{"formula": "gas-phase reaction [ZrMe4]2 → 2 ZrMe4", "xc": "ωB97M(2)//PBE0-D3(BJ)", "remark": "not checked against measurements", "dissociation enthalpy at 298 K [kJ/mol]": 54.9}
{"formula": "the gas-phase reaction [InMe2(SMe)]2 → 2 InMe2(SMe)", "xc": "ωB97M(2)//PBE0-D3(BJ)", "remark": "not checked against measurements", "dissociation enthalpy at 298 K [kJ/mol]": 161.7}
{"formula": "gas-phase reaction [Cu(OEt)]2 → 2 Cu(OEt)", "xc": "r²SCAN-D4//PBE0-D3(BJ)", "remark": "not checked against measurements", "dissociation enthalpy at 298 K [kJ/mol]": 243.4}
{"formula": "the gas-phase reaction W2Cl10 → 2 WCl5", "xc": "rev-vdW-DF2//PBE0-D3(BJ)", "remark": "not checked against measurements; spin-orbit coupling is treated only roughly; a ground state's spin is unsure", "dissociation enthalpy at 298 K [kJ/mol]": 59.0}